MnCl2(10-14), top Mn atom (originally bonded to 5 Cl) carrying 1 PMe3, 1.58 nm² cell
functional: r2SCAN+rVV10
Bader charge q of the manganese atom: 1.36 e
summed ligand Bader charge: 0.16 e
outward relaxation of the Mn atom: 0.35 Å
shortest Mn–surface bond length: 2.46 Å
residual coordination number of the Mn atom to the surface: 5

zinc-blende InAs, point defect Mn_In
functional: r2SCAN+rVV10
Bader charge of the Mn atom in charge state 0: 0.95 e
Bader charge of the Mn atom in charge state -1: 0.95 e

zinc-blende GeSi, point defect Mnᵢ
functional: DFT-r2SCAN
Bader charge of the Mn atom in charge state +2: 0.84 e
Bader charge of the Mn atom in charge state +1: 0.62 e
Bader charge of the Mn atom in charge state 0: 0.45 e

alpha-Si₃N₄ (space group P31c), point defect Mn_Si, on the 6c site with 4 N neighbours at a mean 1.74 Å
functional: DFT-r2SCAN
Bader charge of the Mn atom in charge state +1: 1.74 e
Bader charge of the Mn atom in charge state 0: 1.69 e
Bader charge of the Mn atom in charge state -1: 1.58 e
Bader charge of the Mn atom in charge state -2: 1.36 e

h-BN (space group P6₃/mmc), point defect Mn_B
functional: r2SCAN+rVV10
Bader charge of the Mn atom in charge state +1: 1.62 e
Bader charge of the Mn atom in charge state 0: 1.49 e
Bader charge of the Mn atom in charge state -1: 1.30 e
Bader charge of the Mn atom in charge state -2: 1.18 e

diamond cubic Si (space group Fd-3m), point defect Mn_Si
functional: DFT-r2SCAN
remark: may be far off, from a poor partition
Bader charge of the Mn atom in charge state +1: 0.40 e
Bader charge of the Mn atom in charge state 0: 0.44 e
Bader charge of the Mn atom in charge state -1: 0.47 e